Computed values

* CoPt4 (I4/m): r²SCAN net magnetic moment 0.71 μB/atom
* CdCu2GeTe4 (I-42m), Mo_Cd defect, 1 in 5: r²SCAN (remark: doubtful: the moment doesn't fit the electron count, so bands are partly filled on this k-mesh) net spin moment of the cell 1.5 μB, largest spin moment on one atom 1.119 μB
* ZnAg2F5(0 0 1) slab (Cmcm), 5.3 Å film: r²SCAN mean distance to the nearest neighbour 2.056 Å, distance between the film's outermost nuclei 2.959 Å, shortest distance between two atoms 1.921 Å
* CrB4 (Pnnm), (001) surface, 8.5 Å film: MACE-MPA-0 (machine-learned potential) surface energy 2.77 J/m2